crystal; system; method; remark; ΔΦ_Bn (top interface, vs. stoichiometric interface) [eV]
ferroelectric Pca2_1 Hf0.5Zr0.5O2(001) film sandwiched between Mo(110) electrodes under short-circuit conditions; 8 cation planes thick, ordered alloy, bcc Mo strained to fit the film, abrupt single-domain model, polarization counted from cubic fluorite, with 1 O added for each outermost cation at its top interface, polarized toward the top interface; TASK on r2SCAN+rVV10 geometries; not checked against measurements; 0.17